DFT results

Within hybrid DFT (HSE06), the (110) facet of ordered ZnSe0.25S0.75 (P-43m) (Zn2S2 termination above Zn2SeS, from the bulk band edges) is found to have an electron affinity of 3.5 eV.

Within hybrid DFT (HSE06), the (10-14) facet of ScRbO2 (R-3m) (O termination above RbSc, from the bulk band edges) is found to have an electron affinity of -0.5 eV.

Within DFT (r2SCAN), the (01-12) facet of AuCoS2 (R-3m) (S termination above CoAu, from the bulk band edges) is found to have an electron affinity of 5.1 eV.

Within DFT (r2SCAN), the (01-12) surface of alpha-quartz-type GaAsO4 (P3121) (ending in O over O, from the bulk band edges) is found to have an electron affinity of 4.6 eV.

The (001) facet of SnAg2BaS4 (I222) (Ag termination above 2 S, from the bulk band edges) was studied in hybrid DFT (HSE06), where its electron affinity equals 3.8 eV.

Within hybrid DFT (HSE06), the (112) facet of CdAg2GeTe4 (I-4) (3 Te termination above Ag2CdGe, from the bulk band edges) is found to have an electron affinity of 4.8 eV.

Within DFT (r2SCAN), the (100) facet of ScGdS3 (Pnma) (2 S termination above Gd, from the bulk band edges) is found to have an electron affinity of 4.0 eV.

Within r²SCAN+U+rVV10, the (013) facet of MoMnTeO6 (P21212) (half a plane of O termination above half a plane of Te, O (out of MnO2), half a plane of O, Mo, half a plane of O, half a plane of O, half a plane of O, MnO (out of MnO2), half a plane of Te, MnO2, half a plane of O and Mo, from the bulk band edges) is found to have an electron affinity of 3.8 eV.

Within hybrid DFT (HSE06), the (10-2) facet of CrPb2F7 (P21/c) (F termination above F, F and F, from the bulk band edges) is found to have an electron affinity of 3.0 eV.

Within hybrid DFT (HSE06), the (001) facet of CrLaS3 (Pnma) (S termination above La, from the bulk band edges) is found to have an electron affinity of 4.0 eV.

Within hybrid DFT (HSE06), the (001) surface of BaBi2Se4 (Cmcm) (ending in BaSe over Se, from the bulk band edges) is found to have an electron affinity of 3.7 eV.

Within DFT (r2SCAN), the (10-1) facet of CuBiCaS3 (P21/m) (Ca termination above S, from the bulk band edges) is found to have an electron affinity of 2.0 eV.

Within DFT (r2SCAN), the (112) facet of gallium vanadate (GaVO4) (Cmcm) (2 O termination above O, from the bulk band edges) is found to have an electron affinity of 4.8 eV.

Within hybrid DFT (HSE06), the (331) facet of magnesium silicide (Mg2Si) (Fm-3m) (Mg termination above Si, from the bulk band edges) is found to have an electron affinity of 3.3 eV.

The (101) facet of BeCu2SiSe4 (I-42m) (half a plane of Be termination above Se, from the bulk band edges) was studied in DFT (r2SCAN), where its electron affinity equals 4.2 eV.

The (0001) surface of ZnCoF6 (R-3) (ending in half a plane of Zn over 3 F, from the bulk band edges) was studied in r²SCAN+U, where its electron affinity equals 8.4 eV.

Within hybrid DFT (HSE06), the (10-10) facet of BeLiKF4 (P63) (F termination above 2 K, from the bulk band edges) is found to have an electron affinity of -0.1 eV.

Within DFT (r2SCAN), the (101) surface of α-cristobalite GeO2 (P41212) (ending in O over O and Ge, from the bulk band edges) is found to have an electron affinity of 4.5 eV.

The (31-1) facet of La2N2Se (C2/c) (N termination above La, from the bulk band edges) was studied in hybrid DFT (HSE06), where its electron affinity equals 1.9 eV.

The (101) surface of NbBO4 (I41/amd) (ending in BO over O, from the bulk band edges) was studied in hybrid DFT (HSE06), where its electron affinity equals 3.9 eV.

Within DFT (r2SCAN), the (110) facet of IrMnTiGe (F-43m) (IrMnTiGe termination above IrMnTiGe, from the bulk band edges) is found to have an electron affinity of 3.8 eV.

Within DFT (r2SCAN), the (102) surface of AgCuIn2S4 (I-4) (ending in AgCuIn2S3 over S, from the bulk band edges) is found to have an electron affinity of 5.0 eV.

Within hybrid DFT (HSE06), the (110) surface of Y2MnO4(AsO4) (I-4m2) (ending in 2 O over YAs, from the bulk band edges) is found to have an electron affinity of 5.1 eV.

The (010) facet of calcium azide (Ca(N3)2) (Fddd) (2 N termination above CaN2, from the bulk band edges) was studied in DFT (r2SCAN), where its electron affinity equals 2.5 eV.